DFT results

compound, symmetry, system, theory, remark, result
Al1 Ca8 Cd1 Zn6, Cmmm, -, BEEF-vdW, doubtful: it includes the strain energy of another functional's geometry, formation energy from the elements -0.3 eV/atom
Nb1 Pd2, Immm, +3% axial strain in the [100] direction, MGGAC, -, DOS within ~0.2 eV of E_F 0.591 states/eV per atom; mean magnitude of the group velocity on the Fermi surface 5.195 10⁵ m/s